MgZnAl4O8 (F-43m) was studied in RPBE, where its formation energy equals -2.6 eV per atom. A Sb substitutional on Ge in Ca4GeN4 (P21/c, no. 14) (1 out of 4) was studied in DFT (PBEsol) (remark: doubtful), where its total spin magnetic moment of the cell equals 0.333 μB and its maximum local spin moment equals 0.006 μB. Within DFT (PBE), an In substitutional on Zn (site 2 of 2) in Zn3MgO4 (I-42m, no. 121) (1 out of 12) is found to have a substitution energy E_sub of 0.9 eV. A two-dimensional crystal of BiSnSbTe4 was studied in DFT (PBEsol), where its E_vac − E_VBM equals 5.2 eV. A sheet of 2H-WTe2 (P63/mmc) (1 layer) was studied in rev-vdW-DF2, where its formation energy equals 0.0 eV per atom. Within r2SCAN meta-GGA, a Zr substitutional on Ti (site 3 of 3) in Ti3HfSi3Ge (Pm, no. 6) (1 out of 12) is found to have a length of lattice vector a of 5.106 Å, a b-axis lattice constant of 3.697 Å, a cell parameter along the c axis of 6.694 Å, an average nearest-neighbor distance at the 7-coordinate dopant site of 2.744 Å and a relative change in volume per atom of 1.165 %. A neutral interstitial H atom in silver tantalate (R-3c, no. 167) (vs. pure elements, 30 atoms/cell) was studied in PET-OMAD-S (machine-learned potential), where its formation energy equals 0.3 eV. Within HSE06 hybrid DFT, a two-dimensional crystal of Ge3H (Br-terminated in place of the outermost H) is found to have a calculated Eg of 0.6 eV.